According to r2SCAN+rVV10 with HSE06 band edges, Cr(110) on Al2O3(0001) (corundum type) has an E_c − E_F at the interface of 4.44 eV.
At the r2SCAN+rVV10 with HSE06 band edges level, Pmmn RuB2(100) on P-3m1 CaZn2P2(0001) (remark: this method failed a lab check: a barrier's change between two metals on one substrate) shows an E_c − E_F at the interface of 0.543 eV and an E_F − E_v at the interface of 0.953 eV.
At the r2SCAN with HSE06 band edges level, an In/Ga2AsP(001) stack (remark: this method failed a lab check: a barrier's change between two contacts on one III–V crystal; this method failed a lab check: a barrier's change between two nitrides or other such compounds on Si or Ge) shows an E_c − E_F at the interface of 1.33 eV and an E_F − E_v at the interface of 0.474 eV.
According to r2SCAN+rVV10 with HSE06 band edges, fcc Au(111)/monoclinic Zn3Mo2O9(001) (remark: this method failed a lab check: a barrier's change between two metals on one substrate) has an E_c − E_F at the interface of 1.83 eV and an E_F − E_v at the interface of 2.57 eV.
At the r2SCAN+rVV10 with HSE06 band edges level, Fm-3m Ag(111) on Pnma Ca2Ge(100) (remark: this method failed a lab check: a barrier's change between two metals on one substrate) shows an E_c − E_F at the interface of 0.472 eV and an E_F − E_v at the interface of 0.223 eV.
According to r2SCAN+rVV10 with HSE06 band edges, NiAl(110) on orthorhombic perovskite-type LaScO3(100) has an E_c − E_F at the interface of 2.28 eV.
At the r2SCAN+rVV10 with HSE06 band edges level, rock-salt InTe(100)/hexagonal SrAgP(10-14), fit 2 (remark: this method failed a lab check: a barrier's change between two metals on one substrate) shows an E_c − E_F at the interface of 1.04 eV and an E_F − E_v at the interface of -0.100 eV.
At the r2SCAN with HSE06 band edges level, a Sc5Si3/SiGe(110) stack shows an E_c − E_F at the interface of 0.592 eV and an E_F − E_v at the interface of 0.442 eV.
At the r2SCAN+rVV10 with HSE06 band edges level, cubic CoSi2(111)/trigonal BaMg2P2(0001) (remark: this method failed a lab check: a barrier's change between two metals on one substrate) shows an E_c − E_F at the interface of 0.426 eV and an E_F − E_v at the interface of 1.33 eV.
At the r2SCAN with HSE06 band edges level, a Sb/Cd2SeTe(110) stack (remark: this method failed a lab check: a barrier's change between two contacts on one III–V crystal; this method failed a lab check: a barrier's change between two nitrides or other such compounds on Si or Ge) shows an E_c − E_F at the interface of 0.119 eV and an E_F − E_v at the interface of 0.978 eV.
At the r2SCAN with HSE06 band edges level, a Zr5Si3/Si(001) stack (remark: this method failed a lab check: a barrier's change on adding atoms) shows an E_c − E_F at the interface of 0.282 eV and an E_F − E_v at the interface of 0.837 eV.
According to r2SCAN+rVV10 with HSE06 band edges, trigonal Ag2F(01-11)/cubic CdSe(110) (remark: this method failed a lab check: a barrier's change between two metals on one substrate) has an E_c − E_F at the interface of -0.0669 eV and an E_F − E_v at the interface of 1.46 eV.
At the r2SCAN+rVV10 with HSE06 band edges level, Rh(111) on calcite-type CaCO3(10−14) shows an E_c − E_F at the interface of 3.92 eV.
According to r2SCAN+rVV10 with HSE06 band edges, Ir(111) on HfO2(101) (tetragonal zirconia type) has an E_c − E_F at the interface of 3.11 eV.
According to r2SCAN+rVV10 with HSE06 band edges, rhombohedral Ni3S2(21-31)/β-BaCu4S3(011) (remark: this method failed a lab check: a barrier's change between two metals on one substrate) has an E_c − E_F at the interface of 0.458 eV and an E_F − E_v at the interface of 0.409 eV.
At the r2SCAN+rVV10 with HSE06 band edges level, Fm-3m Ag(111) on P2/c ScNbO4(010) (remark: this method failed a lab check: a barrier's change between two metals on one substrate) shows an E_c − E_F at the interface of 1.07 eV and an E_F − E_v at the interface of 4.07 eV.
According to r2SCAN+rVV10 with HSE06 band edges, W(110) on SiO2(001) (α-cristobalite type) has an E_c − E_F at the interface of 3.19 eV. Measurements on W on SiO2 (amorphous) find a Schottky barrier for electrons of 3.6 eV (film, 300 K, photoelectric threshold, metal into oxide, internal photoemission).
At the r2SCAN+rVV10 with HSE06 band edges level, tetragonal MoSi2(001)/anti-bixbyite Mg3P2(110) (remark: this method failed a lab check: a barrier's change between two metals on one substrate) shows an E_c − E_F at the interface of 0.483 eV and an E_F − E_v at the interface of 1.75 eV.
According to r2SCAN+rVV10 with HSE06 band edges, Fm-3m Ag(111) on P-31m SrSb2O6(10-11) (remark: this method failed a lab check: a barrier's change between two metals on one substrate) has an E_c − E_F at the interface of 1.61 eV and an E_F − E_v at the interface of 3.25 eV.
According to r2SCAN+rVV10 with HSE06 band edges, Fm-3m Ca(100) on Pa-3 PtP2(100) (remark: this method failed a lab check: a barrier's change between two metals on one substrate) has an E_c − E_F at the interface of 1.19 eV and an E_F − E_v at the interface of 0.572 eV.
At the r2SCAN with HSE06 band edges level, a Hf/ZnTe(001) stack (remark: this method failed a lab check: a barrier's change between two contacts on one III–V crystal; this method failed a lab check: a barrier's change between two nitrides or other such compounds on Si or Ge) shows an E_c − E_F at the interface of 1.20 eV and an E_F − E_v at the interface of 0.760 eV.
According to r2SCAN+rVV10 with HSE06 band edges, hexagonal Nb2GaC(0001)/rhombohedral NaErS2(10-14) (remark: this method failed a lab check: a barrier's change between two metals on one substrate; 4f levels left out) has an E_c − E_F at the interface of 0.295 eV and an E_F − E_v at the interface of 2.84 eV.
At the r2SCAN+rVV10 with HSE06 band edges level, fcc Pd(110)/trigonal Si3N4(10-10) (remark: this method failed a lab check: a barrier's change between two metals on one substrate) shows an E_c − E_F at the interface of 4.46 eV and an E_F − E_v at the interface of 1.68 eV.
At the r2SCAN+rVV10 with HSE06 band edges level, fcc Al(111)/α-AlAsO4(0001) (remark: this method failed a lab check: a barrier's change between two metals on one substrate) shows an E_c − E_F at the interface of 0.367 eV and an E_F − E_v at the interface of 5.86 eV.